Simulation summary

DFT-PBEsol gives trigonal lutetium silver zinc phosphide (LuAgZnP2) [P3m1] (remark: doubtful) an electron effective mass of 0.36 m₀.
DFT (LDA) gives monoclinic scandium gallium aluminum nitride (ScGaAl2N4) [Pm] ((001)-plane biaxial strain: +1.6%) an atomic volume of 11.6 Å^3/atom.
DFT-PBEsol predicts that monoclinic hafnium tungsten molybdenum nitride (Hf2WMoN4) [C2/m] (ε_[010] = +1.2%, uniaxial) has a density of electronic states g(E) within roughly 0.2 eV on either side of the Fermi level of 0.249 states/eV per atom, a strain energy Es of 1.938 meV/atom and a σ_uniaxial (tensile > 0) of 4.910 GPa.
DFT-PBE predicts that tetragonal lead hafnium zirconium oxide (Pb2HfZrO6) [P4/mmm] (cell parameters taken from Pb2HfTiO6) has a reciprocal of the direction-averaged inverse hole effective mass of 0.406 m₀.
PBE+U gives Rb2MnNiF8 [P21/c] a net magnetic moment μ of 0.42 μ_B/atom.
BLYP predicts that tetragonal lanthanum ruthenium phosphide (LaRu2P2) [I4/mmm] has an atomic volume of 19.1 Å^3/atom.
MACE-MPA-0+D3(BJ) (machine-learned potential) predicts that Ca2Nb2O7 [Fd-3m] (-1% biaxial strain in the (110) plane) has a strain energy Es of 2.443 meV/atom and an average in-plane stress (tensile positive) of -2.988 GPa.
optB88-vdW predicts that trigonal Se [P3221] (-0.8% biaxial strain in the (0001) plane) has a lowest optical-branch frequency at the BZ center (negative for an imaginary mode) of 117.3 cm⁻¹.
When SnO2 (tetragonal, P42/mnm) is measured, the band gap is 3.6 eV. PBE0@PBE gives anatase-type SnO2 [I41/amd] a calculated minimum direct band gap of 4.704 eV.
DFT (LDA) predicts that orthorhombic europium silicide (EuSi6) [Cmcm] has a net magnetic moment μ of 0.99 μ_B/atom.
DFT-PBEsol predicts that a two-dimensional (2D) nanosheet of ordered PbS0.5Se0.5 (remark: doubtful) has an EA of 3.16 eV.
AM05 gives hexagonal Fe7Sn4 intermetallic [P-6m2] a net magnetic moment μ of 1.41 μ_B/atom.
LAK gives trigonal GeHf2C2Sn [P3m1] a density of electronic states g(E) within roughly 0.2 eV on either side of the Fermi level of 0.256 states/eV per atom.
PET-OMAD-S (machine-learned potential) gives B2NP [P3m1] a Hill-averaged shear modulus GH of 161.8 GPa, a modulus of elasticity (Hill average) of 387.4 GPa, a stiffness matrix element C11 of 378.6 GPa, a stiffness matrix element C12 of 83.35 GPa, a stiffness matrix element C13 of 108.9 GPa and a stiffness matrix element C33 of 618.4 GPa.
non-SCC DFTB+LJ (tight binding) predicts that a two-dimensional (2D) nanosheet of molybdenum sulfide (MoS2) (biaxial strain ε∥ = +2.4%) (remark: without LO-TO splitting) has a highest-frequency Γ mode without LO–TO splitting of 705 cm⁻¹.
PBE+D3 predicts that K3TeF [Pm-3m] (+2.4% biaxial strain in the (001) plane) (remark: doubtful) has a calculated band-gap energy of 2.27 eV.